First-principles data

Crystal; Symmetry; System; Method; Remark; DOS at EF [states/eV per atom]
δ-WN; P-6m2; (11-20) surface, 8.6 Å film; DFT (PBE); -; 0.488
tantalum disilicide; -; (001) slab, ca. 8 Å thick; DFT (PBEsol); doubtful; 0.400